Task: estimate the MACE-MPA-0+D3(BJ) (machine-learned potential) result for ordered LuTa₀.₅Nb₀.₅O₄ in P2.
Answer: bulk elastic modulus 153 GPa

Q: What does HSE06 give for VTaNb in Imma?
A: The volume is 16.8 Å³/atom.